First-principles data

At the HSE06 level, monoclinic LiB5O7(OH)2 (#14) shows a theoretical least direct gap of 7.97 eV and a theoretical band gap with spin-orbit coupling of 7.97 eV.
At the r²SCAN+rVV10 level, Sr8As2N3 (C2/m) shows a site moments (As) of 0.03 μB.
At the r²SCAN+rVV10 level, C8H8ClNO6 (P-1) shows a mean Bader charge (C) of 0.33 e, a mean Bader charge (H) of 0.25 e, a mean Bader charge (O) of -1.11 e, a mean Bader charge (N) of -1.34 e and a mean Bader charge (Cl) of 3.31 e.
According to r2SCAN, monoclinic TaNbMo3 (#12) has an interband ε2 (3 eV) of 20 and an interband ε2 (5 eV) of 21.